Mg-Ti-Ga compound MgTiGa2 [No. 123], under uniaxial strain of +1.6% in the [001] direction by MS2 → DOS within ~0.2 eV of EF 0.363 states/eV per atom, Fermi-surface average of vF 5.483 10⁵ m/s, energy difference ΔE with respect to the unstrained lattice 1.686 meV/atom, uniaxial tensile stress (negative in compression) 2.338 GPa
Al4In4PAs7 [No. 160] by PET-MAD-S 1.6 (machine-learned potential) → incompressibility 63 GPa
Ta-Ag-Pd-Al compound Ta2AgPdAl2 [No. 12], same cell size and shape as Ta2CuPdAl2 by HSE → theoretical VBM–CBM gap 0.00 eV
Al2SnTe [I-42d] by mTASK → reciprocal of the direction-averaged inverse hole effective mass 0.433 mₑ
CdZnAl4O8 (cadmium zinc aluminum oxide) [No. 160] by GGA-PBEsol (remark: without LO-TO splitting) → highest phonon wavenumber at q = 0 (without LO–TO splitting) 818 cm-1
Mn-Fe-Ni compound Mn2Fe2Ni [No. 107], under uniaxial strain of +0.5% in the [001] direction by MEAM (force field) → atomic volume 11.9 Å³/atom
Si3SnO6 [R-3m] by r²SCAN → lowest optical-branch frequency at the BZ center (negative for an imaginary mode) 128.5 cm-1
SrRbCsS2O8 [No. 160] by SevenNet-l3i5 (machine-learned potential) → atomic volume 16.8 Å³/atom